DFT results

According to PET-OMat-S (machine-learned potential), Ba3Ag3AuIn2 (Cm, no. 8) ((100) in-plane biaxial strain of +0.5%) has an energy relative to the unstrained cell of 0.237 meV/atom and a mean in-plane stress, positive in tension of 0.253 GPa.
At the mBEEF level, Pd2Se3 (R-3m, no. 166) shows a density of states within about 0.2 eV of the Fermi level of 0.521 states/eV per atom.
At the HSE06 hybrid DFT level, NbW5Mo2 (P4/mmm) shows a density of states within about 0.4 eV of the Fermi level of 0.330 states/eV per atom.
At the WC level, Zr3Se2Te4 (P-3m1, no. 164) shows a density of states within about 0.2 eV of the Fermi level of 0.308 states/eV per atom.
According to r2SCAN meta-GGA, Ni2CoAl4 (R-3m, no. 166) has a formation energy of -0.2 eV per atom.
According to r2SCAN meta-GGA, Gd3Cd7 (Cmmm, no. 65) has a calculated band gap of 0.0 eV.
At the mBEEF level, MnC18N5H16O4 (P-1, no. 2) (ε = +4.5% along [001], all other strain components zero) shows a calculated band gap of 1.4 eV.
According to HSE06 hybrid DFT, Hg3ZnSTe3 (R3m, no. 160) has a lattice constant a of 8.902 Å, a lattice constant c of 10.90 Å, a density of 7.208 g/cm³, a mean distance to the nearest neighbour of 2.592 Å, a shortest distance from Hg to its first shell of neighbours of 2.652 Å and a longest distance from Hg to its first shell of neighbours of 2.869 Å.
At the rVV10 level, C3H6N8 (P-1, no. 2) (P = 2 GPa) (remark: doubtful) shows a hole mass (harmonic mean over directions) of 2.813 m_e.
According to optB86b-vdW, Hf2MoMn3 (R-3m, no. 166) has a density of states within about 0.2 eV of the Fermi level of 0.894 states/eV per atom, a spin polarisation near the Fermi level of 29.64 % and a largest spin moment on one atom of 1.095 μB.
According to SevenNet-0 (machine-learned potential), FePtPd3Ni3 (Pmm2, no. 25) (remark: without LO-TO splitting) has a highest zone-center phonon frequency of 219 cm⁻¹.
According to rVV10, C2Cl2FNS (P212121, no. 19) ((001) in-plane biaxial strain of +1.2%) has a calculated smallest direct gap of 3.500 eV.